DFT results

Crystal; System; Functional; Remark; Result
Mo (110), bare; "reaction HfCl4 → HfCl3* + Cl* at a full inhibitor layer of pyridine (bound by pyridine → C5H4N* + ½ H2; 4.6 per nm²), supercell area 1.54 nm², p_gas = 10 Pa"; transition-state theory on optB88-vdW//r2SCAN+rVV10; "not checked against measurements; other bonds change too; with estimated vibrations"; decadic logarithm of the reverse reaction rate constant, k in s⁻¹, at 250 °C 3.4
bare W(110); "reaction MoCl5 → MoCl4* + Cl* at a full inhibitor layer of isopropanol (bound by iPrOH → C3H7O* + ½ H2; 4.0 per nm²), less one molecule per cell,, 1.48 nm² cell, gas at 10 Pa"; transition-state theory on r2SCAN+rVV10; "not checked against measurements; from a constrained structure, not a true saddle; other bonds change too; the inhibitors move aside, over an unknown barrier; with estimated vibrations"; decadic logarithm of the reverse reaction rate constant, k in s⁻¹, at 400 °C 10.5
Ru (0001), bare; "reaction C4H7O* + H2O → butanal + OH* at a full inhibitor layer of butanal (bound by butanal → C4H7O* + ½ H2; 3.8 per nm²), supercell area 1.57 nm², p_gas = 10 Pa"; transition-state theory on rev-vdW-DF2//r2SCAN+rVV10; r2SCAN+rVV10 missed its lab check on layers' densities and losses; "decadic logarithm of the reverse reaction rate constant, k in s⁻¹, at 250 °C 11.8; base-10 logarithm of the reactive sticking coefficient, 250 °C -5.5"
bare (100) face of TiN; "reaction RuCp2 → C10H9Ru* + H* (by C-H scission, on the surface's metal atoms; RuCp2 = bis(cyclopentadienyl)ruthenium) at a full inhibitor layer of bis(dimethylamino)dimethylsilane (bound by SiMe2(NMe2)2 → SiC4H12N* + C2H6N*; 1.1 per nm²), supercell area 1.78 nm², p_gas = 10 Pa"; transition-state theory on optB88-vdW//r2SCAN+rVV10; "not checked against measurements; with estimated vibrations"; "decadic logarithm of the reverse reaction rate constant, k in s⁻¹, at 250 °C 3.4; base-10 logarithm of the reactive sticking coefficient, 250 °C -14.2"
amorphous HfO2 with 6.7 OH per nm²; "reaction O-H* + Hf(MeCp)2Me(OMe) → O-Hf(MeCp)2Me* + MeOH (Hf(MeCp)2Me(OMe) = methoxo(methyl)bis(methylcyclopentadienyl)hafnium) at a full inhibitor layer of bis(dimethylamino)dimethylsilane (bound by SiMe2(NMe2)2 + H* → SiC4H12N* + C2H7N; 1.7 per nm²), 1.19 nm² cell, gas at 10 Pa"; transition-state theory on r2SCAN+rVV10; "not checked against measurements; a product has no bond to the surface, and might desorb; a surface atom is drawn up, over an unknown barrier; from a constrained structure, not a true saddle; one patch of a glass that a learned potential made; with estimated vibrations"; decadic logarithm of the reverse reaction rate constant, k in s⁻¹, at 250 °C 6.1